Within HISS, Hg2ZnS3 (space group P-3m1) is found to have a theoretical band gap of 0.00 eV.

BaZrO₃ (space group I4/mcm) (+2.25% shear deformation between [100] and [001]) was studied in DFT (r2SCAN), where its median energy of the optical transitions equals 8.866 eV, its energy relative to the unstrained cell equals 2.059 meV/atom and its shear stress equals 2.005 GPa.

Al₄SiO₈ (space group C2/m) was studied in MACE-MPA-0 (machine-learned potential), where its lowest optical phonon at the zone centre (negative if imaginary) equals 174.8 cm⁻¹.

HfGeO4 (space group Cmmm) was studied in DFT (PBEsol), where its longitudinal speed of sound in a polycrystal equals 6.922 km/s, its transverse speed of sound in a polycrystal equals 3.809 km/s and its elastic Debye temperature equals 569.6 K.

Within optB88-vdW+SOC, Pb2FeBiO6 (space group Fm-3m) is found to have a density of states within about 0.2 eV of the Fermi level of 0.201 states/eV per atom, a largest spin moment on one atom of 3.478 μB and a largest orbital moment on one atom, in size of 0.035 μB.

VRh (space group P4/mmm) (under uniaxial strain of +2% in the [100] direction, other dimensions fixed) was studied in DFT-LDA, where its density of states within about 0.2 eV of the Fermi level equals 1.092 states/eV per atom, its mean Fermi velocity equals 4.395 10⁵ m/s, its energy relative to the unstrained cell equals 7.306 meV/atom and its uniaxial stress, positive in tension equals 8.660 GPa.

Hf₂MnTe₄ (space group C2/m) was studied in SevenNet-l3i5 (machine-learned potential), where its energy of formation equals -0.64 eV/atom.

PbSi₆C₃Ge₄ (space group Cm) was studied in DFT (PBEsol), where its volume equals 16.4 Å³/atom.

Within Hartree-Fock, CsErS₂ (space group R-3m) is found to have a largest spin moment on one atom of 3.021 μB.

SnSe₂ (space group P-3m1) (same cell size and shape as SnS₂) was studied in r2SCAN+D3(BJ) (remark: without LO-TO splitting), where its top optical phonon equals 274 cm-1.

Mn₄CuC₂As (space group P-6m2) was studied in DFT (r2SCAN), where its density equals 7.059 g/cm³, its mean distance to the nearest neighbour equals 2.143 Å, its lattice constant a equals 2.943 Å, its lattice constant c equals 11.98 Å and its mean distance from the Cu site to its 12 nearest neighbours equals 2.784 Å.

Pb₃CdSe₄ (space group P4/mmm) was studied in DFT (PBEsol) (remark: without LO-TO splitting), where its top optical phonon equals 160 cm-1.